Simulation summary

hexagonal PtSSe (P63mc), on the lattice of HfSSe by r2SCAN+rVV10 → second-order elastic constant C44 4.04 GPa
rhombohedral LaCr4Se8 (R-3m), spins alternating (10-10) planes by LAK → density of states within about 0.4 eV of the Fermi energy 0.329 states/eV per atom, max. atomic spin moment ms 3.001 μB
orthorhombic B3P2As (Pmm2), at 16 GPa by vdW-DF3-opt1 → calculated bandgap energy 0.99 eV
rhombohedral Sr3Sb2O8 (R-3m) by LDA → CBM effective mass 0.36 m_0
monoclinic La4OsRhFe2Si8 (Cm), +1.5% biaxial strain in the (001) plane by PET-OMat-S (machine-learned potential) → average volume per atom 19.0 Å³/atom
cubic YGaO3 (Pm-3m) by DD-RSH-CAM → calculated bandgap energy 5.23 eV
3R-MoS2 (R3m), +4.5% shear strain between [11-20] and [0001] by HSE06+D3 → calculated bandgap energy 1.57 eV
tetragonal Pt6NiBi (P4/mmm) by HSE06 (remark: doubtful: the run may have ended in a false, metastable or unconverged electronic or spin state) → magnetic moment 0.28 Bohr magnetons per atom
monoclinic C2H4O2SSe (Pc) by HSE06+D3(BJ) → lowest optical phonon frequency at Γ (imaginary shown as negative) 35.57 cm^-1
tetragonal Mn2FeAl3 (P4/mmm) by PET-OMat-S (machine-learned potential) → average volume per atom 12.5 Å³/atom
trigonal NaGaW2O8 (P-3m1) by PBEsol → second-order elastic constant C33 46.58 GPa, second-order elastic constant C44 11.97 GPa, median of the optical transition energies 7.928 eV, νH 0.325, polycrystalline longitudinal sound velocity 3.759 km/s, polycrystalline shear wave velocity 1.914 km/s
cubic La2Pd2O7 (Fd-3m) by mTASK → CBM effective mass 0.97 m_0
double perovskite Sr2AlTaO6, -2% uniaxial strain along [110] by TASK → median of the optical transition energies 11.28 eV
tetragonal GdCuSi (P4/nmm) by PBEsol → density of states within about 0.2 eV of the Fermi energy 0.377 states/eV per atom, near-EF spin polarization 16.55 %, max. atomic spin moment ms 6.867 μB
rhombohedral In4NPSb2 (R3m) by PBEsol → calculated bandgap energy 0.00 eV
orthorhombic C4H6O2 (Fdd2), at 8 GPa by HSEsol → calculated bandgap energy 5.87 eV
YGaN2 (C2/m) by SevenNet-l3i5+D3(BJ) (machine-learned potential) → average volume per atom 12.2 Å³/atom
tetragonal HfZnBi (I4/mmm) by r2SCAN → average volume per atom 22.3 Å³/atom
tetragonal Li2PbCrO4 (I-42m) by LC-ωPBE → average volume per atom 12.0 Å³/atom
orthorhombic Ag2CuInS4 (Aem2) by r2SCAN → average volume per atom 21.9 Å³/atom
tetragonal IrNi6Au (P4/mmm) by SevenNet-0 (machine-learned potential) → formation energy per atom 0.06 eV per atom
monoclinic PtGe2O4 (P21/c) by HSE06 → optical absorption threshold at 10 per micron 2.883 eV, R(589 nm) 22.06 %, real part of the complex refractive index at 589 nm 2.753, Im(ñ) at 589 nm 0.208, real part of the complex refractive index at 193 nm 2.482, Im(ñ) at 193 nm 1.062
orthorhombic Ti2ZrTaW4Si4 (Amm2), on the lattice of Hf2ZrTaW4Si4 by r2SCAN → density of states within about 0.4 eV of the Fermi energy 0.689 states/eV per atom, polycrystalline shear modulus in the Voigt-Reuss-Hill approximation 106.0 GPa, VRH-averaged elastic modulus E 267.3 GPa, νH 0.261, polycrystalline longitudinal sound velocity 5.561 km/s, polycrystalline shear wave velocity 3.164 km/s
PbSn2HgTe4 (Imma), Imma order with 62% unlike pairs by HSE06 (remark: doubtful: it includes the strain energy of another functional's geometry) → formation energy per atom -0.25 eV per atom
COS (R3m) by TASK (remark: doubtful) → CBM effective mass 3.10 m_0
C18H12F4 (P-1) by non-SCC DFTB+LJ (tight binding) (remark: doubtful) → harmonic average of the effective mass of holes over crystal directions 3.292 m_0
Mg3ZnO4 (Cmmm) by N12-SX → calculated bandgap energy 5.43 eV
Ba6NiAg (P-31c) by BEEF-vdW → density of states within about 0.4 eV of the Fermi energy 1.041 states/eV per atom
orthorhombic Fe2CoPt3 (Cmmm) by r2SCAN → maximum first-shell bond length around platinum 2.716 Å
V2MoO6 (P-31m) by MACE-MPA-0 (machine-learned potential) → bulk modulus B 171 GPa
tetragonal Mg4ZrAg5 (P4/mmm) by LDA → formation energy per atom -0.24 eV per atom
AgCu2I4 (P-42m), +1% biaxial strain in the (110) plane by GFN1-xTB (tight binding) → density of states within about 0.2 eV of the Fermi energy 1.230 states/eV per atom, E_strained − E_unstrained 0.952 meV atom⁻¹, mean biaxial stress (tension positive) 0.377 GPa